Formula & Space group & Case & Method & Vacuum work function [eV] \\
\hline
L10 CoNi (101) surface & - & - & r2SCAN & 5.01 \\
cubic W₃Mo (111) surface & Pm3̄n, #223 & - & r2SCAN & 4.27 \\
L10 FeNi (101) surface & P4/mmm, #123 & - & r2SCAN & 4.90 \\
Sr3Pd2Cu & P-3m1 & (10-10) surface & r2SCAN & 2.26 \\
tetragonal NbGa₂Al (101) surface & I4/mmm, #139 & - & r2SCAN & 4.35 \\
HfBeGa2 & P4/mmm & (101) surface & PBEsol & 4.18 \\
orthorhombic Zr₂Se₂S (100) surface & Fddd, #70 & - & r2SCAN & 3.98 \\
tetragonal Mn₄CuGa₂ (107) surface & I4/mmm, #139 & - & r2SCAN & 4.42 \\
hexagonal BaPd₅ (112̄0) surface & P6/mmm, #191 & - & r2SCAN & 3.81 \\
cubic Ni₂Al₃Ge (111) surface & Pn3̄m, #224 & treated as non-magnetic & r2SCAN & 4.48 \\
LiTiO2 & Fd-3m & (100) surface & r2SCAN & 2.30 \\
MnRuSn & Pnma & (100) surface & r2SCAN & 3.99 \\
hexagonal DyTaN₂ (0001) surface & P6₃/mmc, #194 & - & r2SCAN & 3.50 \\
tetragonal ScZr₂N₃ (110) surface & I4/mmm, #139 & - & r2SCAN & 2.02 \\
rhombohedral Ti₂BS (101̄7) surface & R3̄m, #166 & - & PBEsol & 4.34 \\
monoclinic Ta₂W₃Si₁₀ (510) surface & C2/m, #12 & - & r2SCAN & 4.37 \\